Simulation summary

HfZrTiSe4S2 (Cm, no. 8) by r2SCAN+D3(BJ) => energy of formation -1.57 eV per atom
pentalithium gallate (P2/m, no. 10) by MS-PBEl => energy of formation -1.83 eV per atom
NiCo3Si4 (R3) by GGA-PBEsol => energy of formation -0.69 eV per atom
Au2CdPbS2Se2 (Fmm2, no. 42) by AM05 => energy of formation -0.07 eV per atom
Lu2NO (R-3m, no. 166) by HSE06 => energy of formation -2.39 eV per atom
Ba2LaO3F (P4/nmm) by SevenNet-l3i5 (machine-learned potential) => energy of formation -3.07 eV per atom
Sr2ScRuO6 (Fm-3m) by r²SCAN (remark: not the ground state) => energy of formation -2.76 eV per atom
Sr4Rh4PbSi3 (I4mm) by r2SCAN+SOC => energy of formation -0.73 eV per atom